* Si(111) with one Br on each top Si atom, etch step (*Si)2SiBr2 + HBr(g) → (*Si)SiBr3 + *SiH (HBr breaking the Si-Si back bond; once the site has reacted with 1 HBr), in-plane supercell area: 1.15 nm2: rev-vdW-DF2//r2SCAN+rVV10 (remark: r2SCAN+rVV10 missed its lab check on barriers; a barrierless path may exist; a higher saddle may lie on the way; includes the strain of a crowded layer; other bonds change too; the saddle covers only a later part of the step; the saddle covers only part of the step) reverse barrier 1.54 eV
* α-cristobalite SiO2(101) slab terminated by 4.9 single Si–OH groups per nm² of surface, etch step (*O)3Sn(OH) + HCl(g) → (*O)3SnCl + H2O(g) (HCl replacing OH; Sn in place of the reacting Si atom), lateral cell size: 1.63 nm²: RPBE//r2SCAN+rVV10 (remark: r2SCAN+rVV10 missed its lab check on barriers; a higher saddle may lie on the way; the saddle covers only a later part of the step; the saddle covers only part of the step) reverse barrier (from the adsorbed products) 0.28 eV